Relaxed structures from a DFT study of Ga on Si's site next to Sn on Si's site in SiO2 (P3221)

They can include metastable forms, forms that only their symmetry keeps from distorting, and reference structures, such as a clean host or a free molecule. Many lattices were held, and may come from another functional. Learned potentials proposed many of the starting structures, and made any amorphous part.

A supercell with the defect (1 Ga, 96 O, 46 Si and 1 Sn atoms, net moment 1 μB), relaxed in HSE06:
144
Lattice="-12.2981 4.2602 0 -2.4596 -12.7805 0 7.3788 4.2602 10.8321" pbc="T T T"
Si -8.575 -6.246 0.014
Si -6.062 -2.005 0.014
Si -8.516 2.285 0.028
Si -1.148 -1.937 0.056
O -4.611 -10.29 0.62
O -2.204 -6.053 0.636
O -11.987 -5.867 0.556
O -9.512 -1.862 0.638
O -7.122 -6.026 0.666
O -4.624 -1.741 0.682
O -7.076 2.501 0.72
O -12.024 2.627 0.748
O -2.118 -10.965 1.108
O -4.661 -6.759 1.142
O -7.057 -2.607 1.134
O -12.017 -2.496 1.111
O -9.585 -6.704 1.184
O -2.166 -2.498 1.175
O -4.594 1.745 1.152
O -9.561 1.827 1.165
Si -11.063 -6.434 1.748
Si -3.573 -10.768 1.761
Si -6.102 -6.528 1.813
Si -1.167 -6.518 1.776
Si -8.508 -2.371 1.786
Si -3.612 -2.244 1.833
Si -6.034 1.956 1.827
Si -10.995 2.059 1.851
O -11.701 -7.811 2.286
O -6.509 0.529 2.408
O -1.564 0.588 2.368
O -6.606 -7.917 2.462
O -1.65 -7.892 2.462
O -9.053 -3.727 2.456
O -4.152 -3.608 2.491
O 0.792 -3.601 2.455
O -3.513 -9.66 2.937
O -1.078 -5.378 2.916
O -8.405 -1.247 2.932
O -11.002 -5.391 2.976
O -6.01 -5.406 2.969
O -3.495 -1.109 2.972
O -5.946 3.027 3.045
O 1.406 -1.14 3.072
Si -7.486 -0.083 3.537
Si -2.504 0.019 3.55
Si -10.078 4.426 3.549
Si -2.613 -8.501 3.605
Si -10.011 -4.299 3.625
Si -5.093 -4.259 3.629
Si -0.146 -4.256 3.591
Si -7.478 -8.568 3.654
O -8.477 1.082 4.042
O -3.375 1.231 4.132
O -3.571 -7.353 4.206
O 1.246 1.284 4.175
O -8.436 -7.445 4.294
O -10.915 -3.133 4.266
O -6.051 -3.141 4.284
O -1.08 -3.127 4.259
O 0.784 -4.895 4.744
O -1.583 -0.599 4.723
O -9.048 4.054 4.737
O -1.709 -9.057 4.827
O -9.093 -4.953 4.774
O -4.158 -4.877 4.79
O -6.61 -0.634 4.773
O -4.06 3.626 4.811
Si -8.547 -6.313 5.438
Si -3.641 -6.272 5.404
Si 1.285 -6.268 5.415
Si -6.114 -2.016 5.443
Si -1.121 -1.985 5.395
Si -3.43 2.251 5.384
Si 1.298 2.328 5.415
Sn -8.506 2.374 5.427
O 0.344 -1.779 6.047
O 2.783 2.523 6.014
O -1.954 2.557 5.97
O -6.655 2.83 6.029
O -7.111 -6.025 6.103
O -2.192 -6.049 6.069
O -9.566 -1.765 6.073
O -4.65 -1.782 6.063
O -4.646 -6.794 6.55
O 0.268 -6.743 6.575
O -7.123 -2.5 6.605
O -2.147 -2.434 6.552
O -4.243 1.555 6.566
O 0.402 1.784 6.642
O -7.1 5.958 6.588
O 2.745 -2.545 6.86
Si -6.076 -6.525 7.236
Si -1.186 -6.532 7.232
Si -8.592 -2.31 7.239
Si -3.605 -2.232 7.202
Si -1.083 2.029 7.223
Si 3.733 1.968 7.2
Si 1.225 -2.256 7.316
Ga -5.732 1.809 7.458
O -6.836 0.448 7.689
O 3.185 -7.986 7.811
O 3.184 0.562 7.788
O -1.665 -7.918 7.894
O -4.07 -3.623 7.865
O 0.652 -3.63 7.9
O -1.631 0.65 7.851
O -4.125 4.883 7.9
O -3.544 -1.091 8.342
O -5.945 -5.39 8.377
O -1.15 -5.427 8.41
O 1.237 -1.101 8.442
O 3.807 3.046 8.404
O -1.08 3.13 8.404
O 3.698 -5.528 8.473
O -5.995 3.134 8.612
Si 2.272 -8.56 9.015
Si -5.011 -4.246 9.017
Si -7.647 -0.06 8.971
Si -2.596 0.036 8.989
Si 2.277 -0.005 9.01
Si -0.231 -4.286 9.072
Si -5.018 4.297 9.115
Si -0.145 4.263 9.062
O 1.351 -7.394 9.641
O -5.947 -3.1 9.648
O -3.554 1.186 9.609
O 1.424 1.194 9.644
O -1.16 -3.153 9.734
O 3.762 -3.167 9.666
O -1.063 5.414 9.711
O -5.909 5.478 9.737
O -6.623 -0.595 10.106
O 3.226 -0.648 10.142
O -4.075 -4.857 10.181
O 0.751 -4.902 10.191
O -1.692 -0.611 10.163
O 0.764 3.639 10.241
O -4.019 3.709 10.25
O 5.669 3.667 10.205
Si 1.312 -6.278 10.81
Si 3.728 -2.031 10.805
Si -6.057 -1.941 10.763
Si -3.596 2.266 10.821
